First-principles data

r²SCAN-D4/SMD//B3LYP-D4 run on aqueous cleavage of the Si-O bond of Si(OH)3-OB(OH)2 (a cluster model of borosilicate glass) by OH⁻ with N(CH3)4⁺, 3 additional explicit water molecules, 1 M preassociated etchant, associative pathway (remark: this method missed its lab check) finished: Gibbs energy barrier at 25 °C (largest rise from the reactants or any minimum reached first) = 53.6 kJ/mol, log10 of the Eyring rate per bond in s⁻¹ (25 °C, 1 mol/L of preassociated etchant) = 3.4
harmonic transition-state theory on r²SCAN+rVV10//rev-vdW-DF2 run on reaction Si2H6* → 2 SiH3* on Si-terminated PtSi(011) (axes b < a < c) precovered with 5.1 F per nm², lateral cell area: 1.58 nm² (remark: the same calculation in rev-vdW-DF2 missed its lab check on clean surfaces' barriers; only an estimate, as no saddle converged) finished: log10 of the backward rate constant in s⁻¹ (300 °C, per site at unit coverages) = -8.5, log10 of the reaction probability per collision from the gas (300 °C, if the layer doesn't block it) = -17.5
TASK run on defect complex of C_O and H near the interface of amorphous SiO2 on amorphous InGaZnO4, z = 6.4 Å into amorphous InGaZnO4, with z = 0 at interface 2 (remark: one site in one model; includes a wider rearrangement of the stack; an unsure charge correction; its depth differs with its charge; the same calculation in HSE06 missed its lab check) finished: transition level above valence band of amorphous InGaZnO4 (+7/+5) = 1.14 eV
r²SCAN molecular dynamics run on amorphous Si2N2O whose surface holds 1.7 NH2, 3.4 OH and 3.4 NH per square nanometre, recoil ejection of Si(OH) from the surface, outward normal recoil of the entire Si(OH) group, E = 21.47 eV (1 Si-O + 2 Si-N bonds to the substrate, Si depth 2.26 Å from the topmost atom), 1.18 nm² lateral cell, 0 K, 1 trajectory, ejected fragment = kicked atoms + ligands carried along − any that split off (remark: a learned potential made the glass) finished: kinetic energy of the departing fragment along the normal (at 5.66 fs) = 18.79 eV, kinetic energy of the departing fragment along the normal (at 11.49 fs) = 14.27 eV, kinetic energy of the departing fragment along the normal (at 18.41 fs) = 9.61 eV, kinetic energy of the departing fragment along the normal (at 27.08 fs) = 6.36 eV, kinetic energy of the departing fragment along the normal (at 37.86 fs) = 4.00 eV, kinetic energy of the departing fragment along the normal (at 51.86 fs) = 2.82 eV
PBEsol on HSE06 geometries run on beta-silicon nitride, vanadium-on-Si substitution, charge -1, spin 1, about Cs symmetry, nucleus: Si with 4 N at 1.67 to 1.75 Å, 2.96 Å from the atom with the most spin, mean of 2 alike finished: net spin on the atom (in its Voronoi cell) = 0.013 electrons
RPBE at r²SCAN's lattice run on polar orthorhombic hafnia [Pca21], pair made of a C-on-O substitution and a C-on-O substitution, C1-symmetry pair on oxygen sites with coordination numbers 3 and 4, Q = -2 e finished: bond length C-C (at the defect) = 1.533 Å
PBEsol run on O adatom on V(110) finished: distance to the nearest V atom (at its lowest site) = 1.87 Å, height above the clean surface's outermost atom (at its lowest site) = 1.12 Å, Bader charge (at its lowest site) = -1.15 e, magnitude of its Hirshfeld spin moment (at its lowest site) = 0.00 μB
r²SCAN run on amorphous Ga-Zn mixed oxide with a molar Ga-to-Zn ratio of 1:5, O atom (bonded to 4 Zn; 3.51 Å from the defect) at interstitial H (charge -1; as a hydroxyl; nearest metals Zn at 2.5 Å, Zn at 2.5 Å, Zn at 3.3 Å, Zn at 3.4 Å and Zn at 3.6 Å) (remark: not checked against measurements; a learned potential made the glass; it may ionize in a larger cell; metals trap two of the electrons, and in HSE06 such forms are almost never as stable as charge +1; without the cell's charged background, about 0.2 eV higher per unit of positive charge; with the core hole its sign may differ) finished: initial-state O 1s binding-energy shift (relative to its element's mean in the defect-free film) = 0.20 eV, initial-state O 1s binding-energy shift (relative to the same atom without the defect) = -0.10 eV